| crystal | case | theory | remark | distance from the sheet's mid-plane [Å] |
|---|---|---|---|---|
| one Sr atom on suspended single-layer 1H-TaS2 containing one Ta vacancy | at its final position after adsorption | rev-vdW-DF2 | the same calculation in r2SCAN+rVV10 missed its lab check | 3.34 |